r²SCAN, with a whole hole predicts that tetragonal Co₂ZnSi (space group P4/mmm, no. 123) (element: Si, hole: whole) (remark: may be 1 to 2 eV off in a magnet with no gap) has a first inflection of the Si K edge with a whole hole of 1840.2 eV, a first peak of the Si K edge with a whole hole of 1844.7 eV and a tallest peak of the Si K edge with a whole hole of 1844.7 eV.